Computed values

Calculations on Se on Si's site in diamond cubic Si in Fd-3m (charge +1, spin 1/2, about Td symmetry, nucleus: Si with 4 Si at 2.36 Å, 5.92 Å from the atom with the most spin, mean of 24 alike) with DD-PBE0 on HSE06 geometries (remark: the isotropic part lacks core polarization) yield an isotropic ²⁹Si hyperfine coupling a of -2.79 MHz and an axial ²⁹Si hyperfine coupling b (A∥ = a + 2b) of -0.08 MHz.

Calculations on Si-site Al paired with a H interstitial defect in alpha-quartz silica (charge +1, spin 1/2, about C1 symmetry, nucleus: Si with 4 O at 1.60 to 1.61 Å, 3.66 Å from the atom with the most spin) with r²SCAN on HSE06 geometries (remark: HSE06, which gave the structure, may spread the hole too far; the isotropic part lacks core polarization) yield an isotropic ²⁹Si hyperfine coupling a of 11.4 MHz and an axial ²⁹Si hyperfine coupling b (A∥ = a + 2b) of -0.38 MHz.

Calculations on a W interstitial defect in 4H-silicon carbide in P63mc, No. 186 (4H polytype, charge +3, spin 1/2, about Cs symmetry, nucleus: Si with 4 C at 1.77 to 2.04 Å and 1 W at 2.33 Å, 2.33 Å from the atom with the most spin, mean of 2 alike) with r²SCAN on HSE06 geometries (remark: the isotropic part lacks core polarization) yield an isotropic ²⁹Si hyperfine coupling a of 14.6 MHz and an axial ²⁹Si hyperfine coupling b (A∥ = a + 2b) of -1.93 MHz.

Calculations on Si-site B paired with N-site O in beta-silicon nitride (charge -1, spin 1/2, on the N site with 3 Si at a mean 1.74 Å, about C1 symmetry, nucleus: Si with 4 N at 1.70 to 1.76 Å, 3.1 Å from the atom with the most spin) with PBEsol on HSE06 geometries (remark: this charge is never the stable one; the isotropic part lacks core polarization) yield an isotropic ²⁹Si hyperfine coupling a of -139 MHz and an axial ²⁹Si hyperfine coupling b (A∥ = a + 2b) of -5.06 MHz.

With PBEsol on HSE06 geometries, we obtain for a Fe interstitial defect in zinc-blende Si0.5Ge0.5 (an ordered alloy, charge 0, spin 1, about Td symmetry, nucleus: Si with 4 Ge at 2.39 to 2.40 Å, 4.61 Å from the atom with the most spin, mean of 12 alike) (remark: the isotropic part lacks core polarization) an isotropic ²⁹Si hyperfine coupling a of -3.57 MHz and an axial ²⁹Si hyperfine coupling b (A∥ = a + 2b) of -0.61 MHz.

Calculations on N-site C paired with a H interstitial defect in sinoite (disilicon dinitride oxide) (charge -1, spin 1/2, about C1 symmetry, nucleus: Si with 1 O at 1.64 Å, 3 N at 1.74 to 1.84 Å and 1 H at 1.80 Å, 1.8 Å from the atom with the most spin) with PBEsol on HSE06 geometries (remark: this charge is never the stable one; the isotropic part lacks core polarization) yield an isotropic ²⁹Si hyperfine coupling a of -84.6 MHz and an axial ²⁹Si hyperfine coupling b (A∥ = a + 2b) of -13.0 MHz.